Computed values

Within hybrid DFT (HSE06), interstitial O atom in the vicinity of the a-Al2O3/a-InGa3Zn2O8 interface (0.9 Å into the amorphous InGa3Zn2O8 from interface 2, bonded to 1 Al + 1 Ga + 1 O at charge +2, bonded to 1 Ga + 1 In + 1 Zn at charge -2) (remark: one site in one model; shallow levels aren't counted; includes a wider rearrangement of the stack; the defect moves or rebonds away from this site; its depth differs with its charge) is found to have a stable defect charge at EF − EV = 0, with EV that of a-InGa3Zn2O8 of 2 e and a stable charge state at the CBM of amorphous InGa3Zn2O8 of -2 e.
Within DFT (r2SCAN), V_O with added N near the a-HfO2/a-InGa3Zn2O8 interface (0.1 Å from interface 2 on the amorphous HfO2 side) (remark: one site in one model; shallow levels aren't counted; includes a wider rearrangement of the stack; its depth differs with its charge) is found to have a stable defect charge at EF − EV = 0, with EV that of a-InGa3Zn2O8 of 4 e and a stable charge state at the CBM of amorphous InGa3Zn2O8 of -1 e.